With LDA, we obtain for LiNaRbAsCl6 in R3 (remark: doubtful: it includes the strain energy of another functional's geometry) a ΔE_mix vs. R-3 RbLi2AsCl6 and R-3 RbNa2AsCl6 of 5.109 meV atom⁻¹.